Within vdW-DF-cx, AgIn₂H₇ (space group R-3m, #166) is found to have an average DOS within approximately ±0.2 eV of the Fermi level of 0.211 states/eV per atom.
Lu3GaO (space group Pm-3m) was studied in LDA, where its average DOS within approximately ±0.2 eV of the Fermi level equals 0.566 states/eV per atom.
Within PBEsol, kotulskite (PdTe) (space group P63/mmc) (+1.12% shear strain between [0001] and [1-100]) is found to have an average DOS within approximately ±0.2 eV of the Fermi level of 0.494 states/eV per atom, a ⟨v_F⟩ of 6.045 10⁵ m/s, an E(ε) − E(0) of 0.171 meV atom⁻¹ and a σ_shear of 0.236 GPa.
Within r2SCAN+rVV10, Nb3Mo3GaGe (space group R3) is found to have an average DOS within approximately ±0.2 eV of the Fermi level of 0.587 states/eV per atom.
Pt₄Ni₅ (space group I4/m, #87) was studied in r2SCAN, where its average DOS within approximately ±0.2 eV of the Fermi level equals 0.749 states/eV per atom, its near-E_F spin polarization equals -59.05 % and its highest spin moment of any atom equals 0.965 μB.
Within r2SCAN, SrMgPt4Sn2 (space group R-3m) (+1.5% uniaxial strain along [0001]) is found to have an average DOS within approximately ±0.2 eV of the Fermi level of 0.330 states/eV per atom, an E(ε) − E(0) of 1.141 meV atom⁻¹ and a uniaxial stress (+ tensile, − compressive) of 1.210 GPa.
LiIrNiGa (space group F-43m) (on the lattice of MgIrNiGa) was studied in r2SCAN-L, where its average DOS within approximately ±0.2 eV of the Fermi level equals 0.398 states/eV per atom, its ⟨v_F⟩ equals 5.861 10⁵ m/s and its highest spin moment of any atom equals 0.005 μB.
Within TASK, Sn₂HgSeTe₂ (space group Imm2, #44) is found to have an average DOS within approximately ±0.2 eV of the Fermi level of 0.334 states/eV per atom.
Y₃Pd₂Mg (space group P4/mmm, #123) was studied in HSE06, where its average DOS within approximately ±0.2 eV of the Fermi level equals 0.662 states/eV per atom.
Within BEEF-vdW, La₂Ni₄InSi₃ (space group P-4m2, #115) is found to have an average DOS within approximately ±0.2 eV of the Fermi level of 0.709 states/eV per atom.
Nb3B4 (space group Immm) was studied in LDA, where its average DOS within approximately ±0.2 eV of the Fermi level equals 0.284 states/eV per atom.
Zr₆GaP₂ (space group P-62m, #189) (+3% biaxial strain parallel to (0001), zero out-of-plane strain) was studied in r2SCAN, where its average DOS within approximately ±0.2 eV of the Fermi level equals 0.306 states/eV per atom, its E(ε) − E(0) equals 33.22 meV atom⁻¹ and its average in-plane stress (σ_xx + σ_yy)/2 (tensile > 0) equals 8.587 GPa.
PtTaNbTe₆ (space group Cm, #8) was studied in rev-vdW-DF2, where its average DOS within approximately ±0.2 eV of the Fermi level equals 0.252 states/eV per atom.
Ir5Co (space group Cmmm) was studied in PBEsol, where its average DOS within approximately ±0.2 eV of the Fermi level equals 1.085 states/eV per atom.
Within r2SCAN, Ni₃CuAl₂ (space group P3m1, #156) is found to have an average DOS within approximately ±0.2 eV of the Fermi level of 0.675 states/eV per atom, a modulus of rigidity (Hill average) of 61.23 GPa, a polycrystalline Young's modulus (Hill) of 163.4 GPa, a C11 of 254.2 GPa, a C12 of 118.2 GPa and a C13 of 100.3 GPa.
Hf₃FeCo₂ (space group P4/mmm, #123) was studied in optB88-vdW, where its average DOS within approximately ±0.2 eV of the Fermi level equals 0.930 states/eV per atom, its near-E_F spin polarization equals 2.78 % and its highest spin moment of any atom equals 0.438 μB.
Within LDA, NiSi (space group Pmmn, #59) ([010]–[100] shear strain: +1.8%) is found to have an average DOS within approximately ±0.2 eV of the Fermi level of 0.270 states/eV per atom, a ⟨v_F⟩ of 5.945 10⁵ m/s, an E(ε) − E(0) of 1.671 meV atom⁻¹ and a σ_shear of 2.719 GPa.
InNiSb (space group F-43m) was studied in PBEsol, where its average DOS within approximately ±0.2 eV of the Fermi level equals 0.368 states/eV per atom, its ⟨v_F⟩ equals 7.439 10⁵ m/s, its modulus of rigidity (Hill average) equals 37.43 GPa, its polycrystalline Young's modulus (Hill) equals 99.45 GPa, its C11 equals 158.3 GPa and its C12 equals 65.80 GPa.
niccolite (NiAs) ((0001)-plane biaxial strain: +2.25%) was studied in r2SCAN, where its average DOS within approximately ±0.2 eV of the Fermi level equals 0.567 states/eV per atom, its ⟨v_F⟩ equals 5.462 10⁵ m/s, its E(ε) − E(0) equals 11.22 meV atom⁻¹ and its average in-plane stress (σ_xx + σ_yy)/2 (tensile > 0) equals 5.407 GPa.
Pd₆CoAl₂ (space group Fmmm, #69) ((001)-plane biaxial strain: -1%) was studied in PBEsol, where its average DOS within approximately ±0.2 eV of the Fermi level equals 0.840 states/eV per atom, its near-E_F spin polarization equals -58.75 %, its highest spin moment of any atom equals 1.723 μB, its E(ε) − E(0) equals 1.838 meV atom⁻¹ and its average in-plane stress (σ_xx + σ_yy)/2 (tensile > 0) equals -2.223 GPa.
Hf₂NbSe₃Te₃ (space group P3m1, #156) ((0001)-plane biaxial strain: +1%) was studied in HSE06, where its average DOS within approximately ±0.2 eV of the Fermi level equals 0.329 states/eV per atom.
Within r2SCAN, Co₃Pt₂Ni (space group P3m1, #156) (same cell size and shape as Ru₃Pt₂Ni) is found to have an average DOS within approximately ±0.2 eV of the Fermi level of 0.753 states/eV per atom, a near-E_F spin polarization of -57.01 % and a highest spin moment of any atom of 2.197 μB.
Au₆CdAs (space group Pmm2, #25) was studied in PBEsol, where its average DOS within approximately ±0.2 eV of the Fermi level equals 0.279 states/eV per atom.
Within WC, TaCr4Al3 (space group P4/mmm) is found to have an average DOS within approximately ±0.2 eV of the Fermi level of 0.605 states/eV per atom, a near-E_F spin polarization of -15.80 % and a highest spin moment of any atom of 2.514 μB.